With RPBE on r2SCAN geometries, we obtain for rhenium in place of an zirconium atom in amorphous Ni50Zr50 (averaged over sites) (remark: not checked against measurements; a learned potential made the glass; some hops differ from the host atom's; only 1 site gave a value; sites were chosen for an easy hop of the host's atom) an energy gained on bringing a Zr vacancy from far away to a neighbouring site of -0.10 eV.
Calculations on Hf on Zr's site in amorphous ZrB2 (mean over sites) with PBEsol on r2SCAN geometries (remark: not checked against measurements; a learned potential made the glass; sites were chosen for an easy hop of the host's atom) yield an energy gained on bringing a Zr vacancy from far away to a neighbouring site of -0.02 eV, a hopping barrier to a neighbouring vacant Zr site of 1.54 eV and an activation energy of the vacancy hop relative to that of Zr itself (difference in barriers minus vacancy binding) of 0.16 eV.
Calculations on gallium in place of an zirconium atom in amorphous Zr41Si11N48 (averaged over sites) with DFT (r2SCAN) (remark: not checked against measurements; a learned potential made the glass; some hops differ from the host atom's; sites were chosen for an easy hop of the host's atom) yield an energy gained on bringing a Zr vacancy from far away to a neighbouring site of -0.12 eV and an activation energy of the vacancy hop relative to that of Zr itself (difference in barriers minus vacancy binding) of -0.92 eV.
Calculations on silicon in place of an zirconium atom in amorphous Ru50Zr50 (averaged over sites) with PBEsol on r2SCAN geometries (remark: not checked against measurements; a learned potential made the glass; only 1 site gave a value; sites were chosen for an easy hop of the host's atom) yield an energy gained on bringing a Zr vacancy from far away to a neighbouring site of 0.02 eV and a hopping barrier to a neighbouring vacant Zr site of 0.20 eV.